r²SCAN gives a neutral Al-on-Na antisite defect (Al_Na) in NaAlSi [P4/nmm] (calculated in a cell of 24 atoms) a mean outward shift of the defect site's first shell of neighbours of -0.041 Å and a largest shift of a host atom of 0.100 Å.
r²SCAN gives Cd incorporated on the Au sublattice (Cd_Au) in CaPdAu [C2/m] (1/12 substitution) a substitution energy of 0.5 eV.
MACE-MPA-0 (machine-learned potential) predicts that a neutral missing Rh atom (v_Rh) in Rh3Pt [Pm-3m] (supercell size: 32 atoms, chemical potential limit: Pt-rich) has a defect formation energy of 1.4 eV.
GGA-PBEsol predicts that a neutral Zr-on-Sn antisite defect (Zr_Sn) in Zr5AlSn2 [C2/c] (32-atom supercell, referenced to the pure elements) has a defect formation energy of 2.3 eV.
r²SCAN predicts that a neutral missing Cs atom (v_Cs) in CsBe2I5 [C2] (calculated in a cell of 32 atoms) has a net spin moment of the cell of 1 μB and a largest spin moment on one atom of 0.082 μB.
optB88-vdW predicts that a VNbO4(010) slab [Cmm2] (10.0-Å-thick slab) has a density of states within about 0.2 eV of the Fermi level of 0.435 states/eV per atom, a spin polarisation near the Fermi level of 91.10 % and a largest spin moment on one atom of 1.580 μB.
r²SCAN predicts that Sc2InAlN4 [P4/mmm] has a hole mass (harmonic mean over directions) of 0.340 m_e.
HSE gives a Ta4Ru5Zn(110) slab [P4/mmm] (4.5-Å-thick slab) a work function of 4.6 eV.